DFT results

[r2SCAN+rVV10] amorphous SiO2 with 4.1 OH per nm², reaction O-H* + MoO2Cl2 → O-MoO2Cl* + HCl at a full inhibitor layer of pinacolborane (bound by HBpin + H* → BC6H12O2* + H2; 2.8 per nm²), 1.45 nm² cell (remark: one patch of a glass that a learned potential made; the reference layer relaxed to a lower form; the slab has a lower form): Bader charge of the reacting O atom at the transition state = -1.44 e, Bader charge of the reacting H atom at the transition state = 0.48 e, Bader charge of the reacting Mo atom at the transition state = 2.56 e, Bader charge of the reacting Cl atom at the transition state = -0.41 e
[r2SCAN+rVV10] a-Al2O3 slab with 7.2 surface OH per nm², reaction C4H7O2* + H* → C3H8 + CO2* at a full inhibitor layer of butanoic acid (bound by nPrCOOH + OH* → C4H7O2* + H2O; 4.5 per nm²), 1.11 nm² cell (remark: one patch of a glass that a learned potential made; the slab has a lower form): Bader charge of the reacting O atom at the transition state = -1.58 e, Bader charge of the reacting H atom at the transition state = 0.41 e
[r2SCAN+rVV10] a-HfO2 slab with 6.7 surface OH per nm², reaction O-H* + HfI4 → O-HfI3* + HI at a full inhibitor layer of acetylacetone (enol) (bound by Hacac + OH* → C5H7O2* + H2O; 3.3 per nm²), 1.19 nm² cell (remark: a surface atom is drawn up, over an unknown barrier; an unconfirmed saddle; one patch of a glass that a learned potential made): Bader charge of the reacting O atom at the transition state = -1.26 e, Bader charge of the reacting H atom at the transition state = 0.21 e, Bader charge of the reacting Hf atom at the transition state = 2.34 e, Bader charge of the reacting I atom at the transition state = -0.28 e
[r2SCAN+rVV10] O-covered TiN(111) (1 ML O in the sites the next N layer would occupy), 1/3 of the O carrying H, reaction OH* + BuSH → SBu* + H2O (BuSH = butanethiol), 0.93 nm² cell: Bader charge of the reacting O atom at the transition state = -1.19 e, Bader charge of the reacting S atom at the transition state = -0.50 e, Bader charge of the reacting H atom at the transition state = 0.58 e
[r2SCAN+rVV10] beta-Si3N4 (0001) with 6.0 OH and 6.0 NH groups per nm², reaction O-H* + Mo(C6H6)2 → O-Mo(C6H6)(C6H6·H)*, 1.50 nm² cell (remark: the slab has a lower form): Bader charge of the reacting O atom at the transition state = -1.57 e, Bader charge of the reacting H atom at the transition state = 0.12 e, Bader charge of the reacting Mo atom at the transition state = 1.24 e, Bader charge of the reacting C atom at the transition state = -0.06 e